amorphous indium-zinc oxide (5:1 In:Zn), O atom (bonded to 3 In; 3.65 Å from the defect) at interstitial H (charge -1; as H on metal; nearest metals In at 1.9 Å, In at 2.0 Å, In at 2.7 Å, In at 2.9 Å and In at 3.4 Å)
functional: LAK on r2SCAN geometries
remark: such values missed their lab check; a learned potential made the glass; usually not the lowest form at this charge; includes a lasting rearrangement of the glass
C_Q(¹⁷O): 3.40 MHz

a-In–Ga–Zn–O with cation ratio In:Ga:Zn = 1:1:4, Zn atom (bonded to 4 O at 1.89 to 2.42 Å), no defects, quench #4
functional: r2SCAN with semicore states
remark: such values missed their lab check; a learned potential made the glass
⁶⁷Zn C_Q: 43.0 MHz

aqueous half-reaction [SnCl2(H2O)4]²⁺ + 2 e⁻ ⇌ [SnCl2(H2O)2] + 2 H2O
functional: r2SCAN-D4/SMD//B3LYP-D4 with no outer waters and a literature proton hydration energy
remark: the same calculation in ωB97M-V/SMD missed its lab check; the method's mean absolute error on like measurements is 0.26 V
standard redox potential (vs. SHE): 0.80 V

reaction Ir(EtCp)(chd)(g) + 29/2 O2(g) → Ir(s) + 13 CO2(g) + 11/2 H2(g) + 3 H2O(g), chd: 1,3-cyclohexadiene
functional: CCSD(T) with measured sublimation enthalpies
ΔH_298K for the reaction: -62.73 eV

the reaction RuCp2* + O* → Ru(Cp)* + cyclo[CH(O)CHCHCHCH]* on Ru(0001) precovered with 5.0 O per nm², 1.59 nm² cell
functional: optB88-vdW//rev-vdW-DF2
remark: the same calculation in rev-vdW-DF2 missed its lab check on clean surfaces' barriers; a lower path, on which other bonds change too, may exist; the barrier may be too low, as DFT didn't follow the whole path; the clean surface's value is doubtful; only an estimate, as no saddle converged; the clean surface's cell may differ in width
ΔΔE_TS (covered − clean, each vs. gas phase): 1.13 eV

aq. H<sub>2</sub>O<sub>2</sub> oxidation of SiH(GeH<sub>3</sub>)<sub>2</sub>-GeH<sub>3</sub> (Si-Ge bond, SiGe cluster model), single-step oxidation in 1 M etchant, 3 extra water molecules treated explicitly
functional: ωB97M-V/SMD//B3LYP-D4
remark: this method missed its lab check; the change with temperature is unreliable; ωB97M-V's barriers for Ge and SiGe are far above those from measured etch rates
largest free energy barrier at 80 °C measured from the reactants or any preceding minimum: 156.3 kJ mol⁻¹
per-bond log10 TST rate (rate in s⁻¹) for 1 M etchant at T = 80 °C: -10.2

a-InGaZnO<sub>4</sub> (cooling rate 270 K/ps), O atom (bonded to 2 In and 2 Zn; 2.85 Å from the defect) at an O vacancy (charge +2; the missing O was bonded to 1 In, 1 Ga and 2 Zn; nearest metals In at 2.2 Å, Ga at 2.4 Å, Zn at 2.4 Å, Zn at 2.5 Å and In at 3.6 Å)
functional: HSE06 on r2SCAN geometries
remark: such values missed their lab check; a learned potential made the glass
C_Q(¹⁷O): -1.96 MHz

oxygen–arsenic neutral-atom pair in isolation, lowest electronic state located, positive if the negative end points away from As
functional: scalar-relativistic r2SCAN
dipole moment with the atoms 0.15 Å apart: 1.23 D
dipole moment with the atoms 0.2 Å apart: 0.72 D
dipole moment with the atoms 0.25 Å apart: -3.90 D
dipole moment with the atoms 0.3 Å apart: -1.28 D
dipole moment with the atoms 0.35 Å apart: -0.05 D
dipole moment with the atoms 0.4 Å apart: 0.93 D

amorphous HfO2 on amorphous InGaZnO4, O atom (bonded to 1 H at 0.97 Å and 2 Hf at 2.23 to 2.25 Å; bonded to the added H; at the interface) at interstitial H (charge +1; 0.4 Å into the amorphous HfO2 from the interface) in a stack
functional: r2SCAN ΔSCF on HSE06 geometries
remark: atoms' shifts narrowly missed their lab check; one small model of the interface; includes a wider rearrangement of the stack
O 1s binding energy shift relative to the average inside the defect-free amorphous InGaZnO<sub>4</sub>: 0.94 eV

MoO<sub>2</sub>* → MoO* + O* on Mo(321) already carrying 16.2 × 10¹⁴ Si adatoms/cm², lateral cell area: 1.11 nm²
functional: optB88-vdW//rev-vdW-DF2
remark: the same calculation in rev-vdW-DF2 missed its lab check on clean surfaces' barriers; the surface itself rearranges; the barrier may be far too high, as the path may not begin at the reactant's lowest pose; the saddle has no imaginary mode on a rigid slab
reaction barrier measured from the adsorbed reactant: 1.47 eV

an isolated pair of neutral Mo and Ir atoms, lowest electronic state found, relative to the separate atoms
functional: scalar-relativistic LDA
remark: not checked against measurements; lacks spin-orbit coupling, which matters here
E<sub>int</sub> at R = 1.1 Å: 137.4 eV
E<sub>int</sub> at R = 1.2 Å: 80.93 eV
E<sub>int</sub> at R = 1.3 Å: 45.91 eV
E<sub>int</sub> at R = 1.4 Å: 24.29 eV
E<sub>int</sub> at R = 1.5 Å: 11.04 eV
E<sub>int</sub> at R = 1.6 Å: 3.041 eV

OH-terminated amorphous SiO<sub>2</sub> (4.1 OH nm⁻²), etch step (*O)3SiF + PF5(g) → (*O)2SiF2 + *OPF4 (PF5 breaking the Si-O back bond), at the Si atom initially bonded to one F (1.56 Å) and three O (1.61, 1.62, 1.63 Å), 1.61 Å bond cleaved, 1.45 nm² surface cell
functional: transition-state theory on HSE06-D3(BJ)//r2SCAN+rVV10
remark: r2SCAN+rVV10 missed its lab check on barriers; one patch of a glass that a learned potential made; one site of one small amorphous model; the surface is metastable, as it has a lower form
log₁₀ of the barrier-crossing rate (s⁻¹ per free site) from the gas phase at 25 °C and 1 Torr: -13.0
log₁₀ of the barrier-crossing rate (s⁻¹ per free site) from the gas phase at 250 °C and 1 Torr: -7.6
log₁₀ of the barrier-crossing rate (s⁻¹ per free site) from the gas phase at 600 °C and 1 Torr: -4.5
log₁₀ of the surface reaction rate constant k (s⁻¹) from the adsorbed state at 25 °C: -12.8
log₁₀ of the surface reaction rate constant k (s⁻¹) from the adsorbed state at 250 °C: -2.9
log₁₀ of the surface reaction rate constant k (s⁻¹) from the adsorbed state at 600 °C: 2.4

amorphous HfO2 on amorphous Al2O3, Hf atom (bonded to 6 O at 1.97 to 2.49 Å; 3.8 Å from the defect's centre; 0.5 Å into the amorphous HfO2 from the interface) at an O vacancy (charge 0; 4.1 Å into the amorphous HfO2 from the interface) in a stack
functional: HSE06 ΔSCF
remark: atoms' shifts narrowly missed their lab check; one small model of the interface; the frozen core made Hf's shifts 21% too large in test molecules
ΔBE (Hf 4f, same atom, with defect minus without): -0.53 eV

O<sub>2</sub>_i molecule in a-In-Ga-Zn-O at an In:Ga:Zn atomic ratio of 1:2:1, site bordering a void, geometry at charge 0: spin-triplet O<sub>2</sub>, both O atoms without metal bonds
functional: DD-PBE0
remark: a learned potential made the glass; not checked against measurements, and a related check on crystals missed; one site in one model
acceptor level (-/0) below E<sub>c</sub>: 1.20 eV

the (321) twin boundary in rutile TiO2
functional: hybrid DFT (HSE06)
remark: not checked against measurements; may depend on the cell's size; a lower structure may exist; the boundary is a wide layer
grain boundary energy per unit area: 0.767 J m⁻²

Si(100)-(2×1), with one H on each dimer atom, Cl atom (in C3H7Cl2Si; bonded to Si; one of 2 alike) of the adsorbed product of the step Si-H* + Si(nPr)Cl3 → Si-Si(nPr)Cl2* + HCl, coverage 0.85 per nm²
functional: r2SCAN on r2SCAN+rVV10 geometries
remark: the product may have lower forms
initial-state Bader charge of Cl (no core hole): -0.76 e
final-state Bader charge of Cl, including the core-hole charge: -0.01 e
adsorbate's uptake of Bader electrons in response to core ionisation (overstates the charge transfer): 0.44